scalar-relativistic r²SCAN run on pair of neutral Ge and As atoms in vacuum, lowest state found, positive when the dipole vector (− to +) points toward As finished: dipole moment at R = 1.2 Å = 0.01 D, dipole moment at R = 1.3 Å = -0.14 D, dipole moment at R = 1.4 Å = -0.29 D, dipole moment at R = 1.5 Å = -0.43 D, dipole moment at R = 1.6 Å = -0.55 D, dipole moment at R = 1.8 Å = -0.78 D
DFT (LDA) run on a bilayer of H-WSTe (Te-W-S from the bottom) on MoSe2 in AbA AbA stacking, sites lettered from the bottom, anions in capitals, strained to a common lattice (remark: not checked against measurements) finished: stacking energy relative to AbA BcB = 63.36 meV per unit cell, interlayer spacing d (between the facing atomic planes) = 3.969 angstrom, electrostatic potential offset between vacuum plateaus (top minus bottom) = -1265.0 mV
optB88-vdW//rev-vdW-DF2 run on decomposition of chemisorbed or physisorbed AlCl2 to surface-bound AlCl and Cl on Al/Co-terminated CoAl(110) (remark: this method puts whole depositions too far uphill) finished: energy of reaction with all species adsorbed separately = -0.27 eV
DFT-PBEsol run on wurtzite AlN alloyed with Sc at 41.7% of the cation sites, (0001) film, +2% biaxial strain, one Al28Sc20N48 SQS (remark: the same calculation in r2SCAN+rVV10 missed its lab check; functionals disagree widely) finished: electromechanical coupling factor kt² = 53.1 %
r²SCAN + Boltzmann transport with electron-phonon scattering run on D0a NbPt3, axes a < c < b (remark: this method missed its lab check on Hall coefficients for a constant mean free path; so anisotropic that a polycrystal's value can lie far from the mean) finished: 295 K ordinary Hall coeff. (low field, B along a, − for electrons, + for holes) = 12.1 ×10⁻¹⁰ m³/C, initial slope dρ_H/dB of the ordinary Hall resistivity for B ∥ b at 295 K (negative if electron-like) = 9.43 ×10⁻¹⁰ m³/C, weak-field ordinary Hall constant at 295 K for a c-axis field (positive if hole-like) = 5.92 ×10⁻¹⁰ m³/C, directional mean of the ordinary Hall coefficient for ω_cτ ≪ 1 at 295 K (R_H < 0 for electrons) = 9.14 ×10⁻¹⁰ m³/C, Hall mobility μ_H limited by electron-phonon scattering (T = 295 K, from orientationally averaged quantities) = 25 cm²/(V s)
DLPNO-CCSD(T)/CBS//B3LYP-D4 plus ωB97M-V/SMD solvation with no outer waters and a literature proton hydration energy run on reaction [Y(OH)2(H2O)5]⁺(aq) ⇌ [Y(OH)3(H2O)4](aq) + H⁺(aq) (remark: the same calculation in ωB97M-V/SMD missed its lab check; the method's mean absolute error on like measurements is 4.4 log units) finished: pKa (25 °C) = 14.0
DFT-HSE06 run on oxygen vacancy (V_O) close to the interface between amorphous SiO2 and amorphous InGaZnO4 (model 2), 6.6 Å into the amorphous InGaZnO4 from interface 1, total charge +1, reaction: H in the O vacancy → the vacancy + H on a nearby anion (remark: one path at one site in one model; not checked against measurements) finished: forward activation energy = 1.42 eV
HSE06 + Boltzmann transport with a constant mean free path run on Pb2BiAuTe2S3 (Pmmn), crystal structure from r2SCAN, cell edges a, c, b in order of increasing length (remark: the same calculation in r2SCAN missed its lab check; without dispersion, so weakly bound layers or chains may lie too far apart; so anisotropic that a polycrystal's value can lie far from the mean; numerically unsure, as it hardly conducts in one direction) finished: 295 K ordinary Hall coeff. (low field, B along a, − for electrons, + for holes) = 3.88 ×10⁻¹⁰ m³/C, initial slope dρ_H/dB of the ordinary Hall resistivity for B ∥ b at 295 K (negative if electron-like) = 20.6 ×10⁻¹⁰ m³/C, weak-field ordinary Hall constant at 295 K for a c-axis field (positive if hole-like) = -24.9 ×10⁻¹⁰ m³/C, directional mean of the ordinary Hall coefficient for ω_cτ ≪ 1 at 295 K (R_H < 0 for electrons) = -0.145 ×10⁻¹⁰ m³/C
rev-vdW-DF2 run on 5-layer stack of MoS2 in AbA BcB CbC BcB CbC stacking, stacking order: bottom → top, anions: uppercase (remark: not checked against measurements) finished: interlayer distance between the facing atomic planes of layers 1 and 2 from the bottom = 3.017 angstrom, interlayer distance between the facing atomic planes of layers 2 and 3 from the bottom = 3.041 angstrom, interlayer distance between the facing atomic planes of layers 3 and 4 from the bottom = 3.041 angstrom, interlayer distance between the facing atomic planes of layers 4 and 5 from the bottom = 3.042 angstrom
r²SCAN+rVV10 run on bare Ir(111), surface Ir atom (bonded to 9 Ir, and to O of the adsorbate; 0.1 Å above the adsorbate-free surface's top heavy atom; one of 6 alike) beside reacted O3 (split into O2 (on Ir) and O (on Ir)), coverage 0.98 per nm² (remark: other products may be lower) finished: min. Ir-Ir bond distance = 2.66 angstrom, length of the longest iridium–iridium bond = 2.78 angstrom, surface–adsorbate Ir–O bond length = 2.03 angstrom
DFT-HSE06 run on monoclinic HfO2 (P21/c), Ru on Hf's site finished: nearest-neighbor Ru-O distance (charge state +2) = 1.86 angstrom, Ru dopant offset from the lattice site at q = +2 = 0.03 angstrom, nearest-neighbor Ru-O distance (charge state +1) = 1.86 angstrom, Ru dopant offset from the lattice site at q = +1 = 0.24 angstrom, nearest-neighbor Ru-O distance (charge state 0) = 1.93 angstrom, Ru dopant offset from the lattice site at q = 0 = 0.22 angstrom
optB88-vdW//rev-vdW-DF2 run on CN on Si-terminated t-WSi2(112), slab cell with a surface area of 1.24 nm² (remark: not checked against measurements; the surface itself rearranges; lies above a mixture of thinner and denser layers in rev-vdW-DF2) finished: ΔE_f per adsorbate at θ = 6.4 nm⁻² (ref. CH4(g), NH3(g), H2(g)) = 2.45 eV, ΔE_f per adsorbate at θ = 8.0 nm⁻² (ref. CH4(g), NH3(g), H2(g)) = 2.50 eV
r²SCAN+rVV10 run on Zn-Ta codoped zincblende AlN with 4.17% and 2.08% of the cations replaced, respectively, fully relaxed Al45Zn2TaN48 supercell, one special quasi-random structure finished: average AIM (Bader) charge of Al = 2.49 e, average AIM (Bader) charge of Ta = 2.50 e, average AIM (Bader) charge of Zn = 1.07 e, average AIM (Bader) charge of N = -2.43 e
scalar-relativistic Hartree-Fock run on an isolated pair of neutral Be and Y atoms, lowest electronic state found, relative to the separate atoms (remark: not checked against measurements) finished: V(r = 1.4 Å) = 9.546 eV, V(r = 1.5 Å) = 7.183 eV, V(r = 1.6 Å) = 5.465 eV, V(r = 1.8 Å) = 2.893 eV, V(r = 2 Å) = 1.346 eV, V(r = 2.2 Å) = 0.425 eV
r²SCAN+rVV10 run on amorphous Si3N4 with 4.3 NH2 and 4.3 NH per nm², reaction N-H* + RuCpEt(CO)2 → N-RuEt(CO)2* + CpH (RuCpEt(CO)2 = dicarbonyl(cyclopentadienyl)(ethyl)ruthenium) at a full inhibitor layer of acetic acid (bound by AcOH + NH2* → C2H3O2* + NH3; 4.3 per nm²), less one molecule per cell,, 1.16 nm² cell (remark: one patch of a glass that a learned potential made; the slab has a lower form) finished: TS bond length of the reacting H–C pair = 1.31 angstrom, TS bond length of the reacting Ru–N pair = 2.23 angstrom, TS bond length of the reacting N–H pair = 1.45 angstrom, shortest reacting Ru–C bond distance in the transition-state structure, of 5 = 2.46 angstrom, transition-state Ru···C separation, maximum of 5 reacting pairs = 3.89 angstrom
scalar-relativistic r²SCAN run on pair of neutral Ge and Br atoms in vacuum, lowest electronic state found, interaction energy divided by the bare nuclear Coulomb repulsion (remark: not checked against measurements) finished: screening function at an interatomic distance of 2 Å = -0.000345